Calculated properties

With r2SCAN+rVV10, we obtain for a surface Ag atom (bonded to 9 Ag, and to Al of the adsorbate; level with the adsorbate-free surface's top heavy atom; one of 3 alike) beside the adsorbed product of the step AlMe3 → AlMe2* + Me* on Ag(111) (clean surface) (coverage 0.87 per nm²) (remark: the product may have lower forms) an Ag-Ag bond length (min) of 2.85 angstrom, a longest Ag–Ag bond length of 2.91 angstrom and a length of the Ag-Al bond to the adsorbed species of 2.75 angstrom.